Calculated properties

Task: estimate the r2SCAN+rVV10 result for monolayer ZrSe2/ZrTe2.
Answer: work of adhesion W_adh for rigid separation 0.247 J m⁻², interfacial spacing 3.49 Å, contact work function 5.01 eV and change in vacuum level upon adsorption of the 2D material 0.213 eV

Q: What does r2SCAN+rVV10 give for the rhombohedral Ni3S2(01-12)/trigonal BaZnO2(10-12) interface, coincidence cell 2?
A: The minimum interfacial distance is 1.85 Å and the potential step due to the interface dipole is 2.38 eV.

Task: estimate the DFT (r2SCAN) result for HfGe2 [No. 63].
Answer: modulus of rigidity (G) 75 GPa and E-modulus 187 GPa

Task: estimate the r2SCAN+rVV10 result for the cubic Nb(110)/cubic AlP(110) interface (remark: this method failed a lab check: work of separation).
Answer: work of interfacial separation 2.77 J m⁻²

Task: estimate the DFT (r2SCAN) result for amorphous Y1O0.91N0.39 on GaN (remark: a learned potential made the glass).
Answer: gate dielectric density 4.78 g cm⁻³ and electronic dielectric constant of the gate insulator 4.55

Q: What does r2SCAN+rVV10 give for the tetragonal Pt2Si(112)/rhombohedral Ba3P2O8(01-15) interface?
A: The minimum interfacial distance is 1.77 Å and the potential step due to the interface dipole is 1.57 eV.

Q: What does r2SCAN+rVV10 with HSE06 band edges give for the orthorhombic CsS(101)/rhombohedral Sb2Te3(0001) heterojunction?
A: The ΔE_v (CsS relative to Sb2Te3) is 0.0917 eV and the ΔE_c (CsS relative to Sb2Te3) is 2.58 eV.

Task: estimate the r2SCAN+rVV10 result for the cubic LaNi2(100)/orthorhombic Co2Si(100) interface.
Answer: work of interfacial separation 3.73 J m⁻², minimum interfacial distance 2.28 Å and contact potential across the interface -1.34 eV

Task: estimate the r2SCAN+rVV10 result for Fd-3m YRh2(100) on P63mc GaN(11-20).
Answer: minimum interfacial distance 2.13 Å and potential step due to the interface dipole -0.433 eV

Task: estimate the r2SCAN+rVV10 result for P4/mmm CoPt(100) on Cc Cu2SiSe3(010) (remark: this method failed a lab check: work of separation).
Answer: work of interfacial separation 2.36 J m⁻²

Q: What does DFT (r2SCAN) give for the (331) surface of In2Ge2O7 [Fd-3m] (remark: may be polar)?
A: The specific surface energy is 1.6 J m⁻².

Task: estimate the r2SCAN+rVV10 with HSE06 band edges result for the rhombohedral CaCN2(01-12)/hexagonal ZnO(11-20) heterojunction.
Answer: ΔE_v (CaCN2 relative to ZnO) 0.823 eV and ΔE_c (CaCN2 relative to ZnO) 3.16 eV

Task: estimate the r2SCAN+rVV10 result for the tetragonal CoPt(101)/SnSe(100) (Pnma) interface.
Answer: minimum interfacial distance 2.62 Å and potential step due to the interface dipole 1.18 eV

Q: What does r2SCAN+rVV10 give for F-43m ZnTe(110) on F-43m TiNiSn(110)?
A: The work of interfacial separation is 2.09 J m⁻², the minimum interfacial distance is 2.51 Å and the potential step due to the interface dipole is -0.330 eV.

Q: What does HSE06+SOC give for Al0.75Ga0.25N/In0.125Al0.875N on Al0.5Ga0.5N(0001) (remark: this method failed a lab check: barrier for holes)?
A: The ΔE_v (Al0.75Ga0.25N relative to In0.125Al0.875N) is -0.0632 eV.

Q: What does r2SCAN+rVV10 with HSE06 band edges give for the hexagonal BaAl2O4(0001)/hexagonal BaAgP(0001) heterojunction?
A: The ΔE_v (BaAl2O4 relative to BaAgP) is -3.79 eV and the ΔE_c (BaAl2O4 relative to BaAgP) is 1.11 eV.